DFT results

r²SCAN+rVV10 predicts that monoclinic GeLa₂Se₃Th [Cc, No. 9] has a density of 7.41 g/cm³, an energy above competing phases of 58 meV/atom and a cohesive energy of 5.74 eV/atom.

r2SCAN meta-GGA gives Lu3O4Cl [P4/mmm] a density of 8.19 g/cm³, an energy above competing phases of 229 meV/atom and a cohesive energy of 6.66 eV/atom.

r²SCAN+rVV10 predicts that BeGeF4 [P21/m] has a density of 3.39 g/cm³, an energy above competing phases of 43 meV/atom and a cohesive energy of 4.75 eV/atom.

r²SCAN+D4 predicts that tetragonal hafnium niobium telluride Hf₅Nb₃Te₄ [P4mm, No. 99] has a density of 9.78 g/cm³, an energy above competing phases of 34 meV/atom and a states at Fermi level of 0.74 per eV per atom.

r2SCAN meta-GGA predicts that rhombohedral vanadium chromium aluminum carbide VCr₄Al₂C₃ [R-3m, No. 166] has a density of 5.32 g/cm³, a cohesive energy of 5.05 eV/atom and a states at Fermi level of 0.64 per eV per atom.

r2SCAN meta-GGA gives trigonal sodium gadolinium mercury fluoride NaGdHgF₆ [P3, No. 143] a density of 7.22 g/cm³, an energy above competing phases of -4 meV/atom and a cohesive energy of 4.38 eV/atom.

r2SCAN meta-GGA gives orthorhombic Gd-Pa-Pt compound GdPaPt₂ [Amm2, No. 38] a density of 14.45 g/cm³, an energy above competing phases of -12 meV/atom, a cohesive energy of 6.59 eV/atom and a states at Fermi level of 0.78 per eV per atom.

r2SCAN meta-GGA predicts that tetragonal potassium barium ruthenium oxide KBaRuO₄ [P4/nmm, No. 129] has a density of 5.44 g/cm³, an energy above competing phases of 18 meV/atom and a cohesive energy of 4.84 eV/atom.

r2SCAN meta-GGA predicts that hexagonal Y-Pd-Pt-Al compound Y₃Pd₂PtAl₃ [P-62m, No. 189] (no spin) has a density of 7.04 g/cm³, a cohesive energy of 5.12 eV/atom and a states at Fermi level of 0.66 per eV per atom.

Experimentally, LiMnP (P4/nmm) has a density of 3.05 g/cm³ (LiMnP type, measured density). r²SCAN+rVV10 predicts that tetragonal lithium manganese phosphide LiMnP [P4/nmm, No. 129] has a density of 3.18 g/cm³, an energy above competing phases of -78 meV/atom and a cohesive energy of 3.63 eV/atom.

r2SCAN meta-GGA gives monoclinic AlB₂O₆Y [C2/c, No. 15] a density of 4.50 g/cm³, an energy above competing phases of 49 meV/atom and a cohesive energy of 6.84 eV/atom.

As measured, KNiF3 (Pm-3m) has a density of 3.99 g/cm³ (perovskite). r²SCAN+U+rVV10 gives cubic perovskite potassium nickel trifluoride a density of 4.03 g/cm³.

r2SCAN meta-GGA gives tetragonal magnesium osmium silicide MgOs₂Si₂ [I4/mmm, No. 139] a density of 9.64 g/cm³, an energy above competing phases of 56 meV/atom, a cohesive energy of 5.78 eV/atom and a states at Fermi level of 0.27 per eV per atom.

r2SCAN meta-GGA gives Si3ON3H [Cc] a density of 2.41 g/cm³, an energy above competing phases of 24 meV/atom and a cohesive energy of 5.59 eV/atom.

r²SCAN+D4 predicts that triclinic F₇OPS [P1, No. 1] (no spin) has a density of 2.42 g/cm³.

r²SCAN+rVV10 gives orthorhombic manganese tetrafluoride [Fdd2, No. 43] a density of 3.94 g/cm³, an energy above competing phases of -119 meV/atom and a cohesive energy of 4.01 eV/atom.